DFT results

Task: estimate the RPBE ΔSCF on r2SCAN+rVV10 geometries result for a C atom (bonded to 3 H and Pt) of intact adsorbed Pt(MeCp)Me3 on bare (0001)-oriented ruthenium surface (surface coverage 0.99 nm⁻²) (remark: its lab check passed, but had no case like this; partly dissociated, with a bond stretched by over 18%; at best metastable, as a reacted form is lower; a charge-transfer final state, so the main line may lie higher).
Answer: C 1s core-electron binding energy (CEBE) from EF on a scale anchored to one measured line 283.83 eV

Task: estimate the RPBE ΔSCF on r2SCAN+rVV10 geometries result for a C atom (in C9H24HfN3; bonded to 3 H and N; one of 3 alike) of the adsorbed product of the step Hf(NEtMe)4 → Hf(NEtMe)3* + NEtMe* on bare TiN(100) (coverage 0.86 per nm²) (remark: its lab check passed, but had no case like this; the product may have lower forms; the hole is probably overscreened in this small cell).
Answer: C 1s core-electron binding energy (CEBE) from EF on a scale anchored to one measured line 286.59 eV

Task: estimate the HSE06 ΔSCF on r2SCAN+rVV10 geometries result for a C atom (in C2H6N; bonded to 3 H and N; C-N 1.47 Å) of the adsorbed product of the step Hf(NMe2)4 → Hf(NMe2)3* + NMe2* on clean AlN(10-10) surface (surface coverage 1.08 nm⁻²) (remark: its lab check passed, but had no case like this; the product may have lower forms).
Answer: carbon 1s ionisation energy referred to the adsorbate-free surface's vacuum level after calibration against a single measured line 289.94 eV

Q: What does PBEsol ΔSCF on r2SCAN+rVV10 geometries give for a C atom (in C4H12NOSi; bonded to 3 H and N; one of 2 alike) of the adsorbed product of the step O-SiMe2(NMe2)* + N2O → O-SiMe(NMe2)(OMe)* + N2 (earlier: SiMe2(NMe2)2 binds at O-H and loses NMe2 as HNMe2) on SiO2(101) (α-cristobalite, single SiOH: 4.9 nm⁻²) (surface coverage 0.61 nm⁻²) (remark: its lab check passed, but had no case like this; the product may have lower forms)?
A: The carbon 1s ionisation energy referred to the adsorbate-free surface's vacuum level after calibration against a single measured line is 291.32 eV.

Q: What does r2SCAN ΔSCF on r2SCAN+rVV10 geometries give for a C atom (bonded to 2 H and 2 C; C-C 1.53 Å; one of 4 alike) of gaseous (1,5-cyclooctadiene)(ethylcyclopentadienyl)iridium (Ir(EtCp)(cod)) (isolated molecule) (remark: its lab check passed, but lacked some of these elements)?
A: The C 1s core ionization energy (vacuum-level reference, calibrated using one measured peak) is 289.82 eV, the C 1s BE shift from C with 4 bonded H neighbors in CH4 vapor is -1.02 eV, the initial-state C 1s chemical shift referenced to C bonded to 4 H atoms in the free CH4 molecule is 0.20 eV and the screening contribution to the C 1s binding energy shift with respect to C bound to 4 H atoms in gaseous CH4 is -1.22 eV.

Task: estimate the r2SCAN ΔSCF on r2SCAN+rVV10 geometries result for a C atom (in C4H10Al; bonded to 3 H and C; one of 2 alike) of the adsorbed product of the step O-H* + AlEt3 → O-AlEt2* + C2H6 on hydroxylated monoclinic HfO2(-111), with 2.3 terminal OH and 2.3 bridging OH per nm² (coverage 0.76 per nm²) (remark: its lab check passed, but had no case like this; the product may have lower forms).
Answer: carbon 1s ionisation energy referred to the adsorbate-free surface's vacuum level after calibration against a single measured line 289.53 eV

Q: What does HSE06 ΔSCF on r2SCAN+rVV10 geometries give for a C atom (in C3H5O2; bonded to 3 H and C) of reacted EtCOOH (split into C3H5O2 (on Zr) and H (on O)) on hydroxylated monoclinic ZrO2(-111), with 4.5 bridging OH per nm² (coverage 0.75 per nm²) (remark: its lab check passed, but had no case like this; other products may be lower)?
A: The carbon 1s ionisation energy referred to the adsorbate-free surface's vacuum level after calibration against a single measured line is 289.58 eV.

Task: estimate the HSE06 ΔSCF on r2SCAN+rVV10 geometries result for a C atom (bonded to 3 H and O) of intact adsorbed MeOH on clean Ge(100)-p(2×2) with buckled dimers (surface coverage 0.78 nm⁻²) (remark: less sure, as electrons probably drifted into a level that the hole pulls down).
Answer: carbon 1s ionisation energy referred to the adsorbate-free surface's vacuum level after calibration against a single measured line 291.76 eV

Q: What does HSE06 ΔSCF on r2SCAN+rVV10 geometries give for a C atom (bonded to H and 2 O) of gaseous formic acid (HCOOH) (molecule in isolation)?
A: The C 1s core ionization energy (vacuum-level reference, calibrated using one measured peak) is 295.91 eV and the C 1s BE shift from C with 4 bonded H neighbors in CH4 vapor is 5.07 eV.

Task: estimate the HSE06 ΔSCF on r2SCAN+rVV10 geometries result for a C atom (bonded to 2 H, O and C; one of 2 alike) of gaseous ethylene glycol (molecule in isolation).
Answer: C 1s core ionization energy (vacuum-level reference, calibrated using one measured peak) 292.34 eV and C 1s BE shift from C with 4 bonded H neighbors in CH4 vapor 1.50 eV

Q: What does PBEsol ΔSCF on r2SCAN+rVV10 geometries give for a C atom (bonded to 3 H and N) of gaseous methylhydrazine (MeNHNH2) (isolated molecule)?
A: The C 1s core ionization energy (vacuum-level reference, calibrated using one measured peak) is 291.59 eV and the C 1s BE shift from C with 4 bonded H neighbors in CH4 vapor is 0.75 eV.

Task: estimate the r2SCAN ΔSCF on r2SCAN+rVV10 geometries result for a C atom (bonded to H and 2 C; one of 4 alike) of intact adsorbed benzotriazole on clean NiAl(110) surface (surface coverage 1.08 nm⁻²) (remark: its lab check passed, but had no case like this).
Answer: C 1s core-electron binding energy (CEBE) from EF on a scale anchored to one measured line 284.53 eV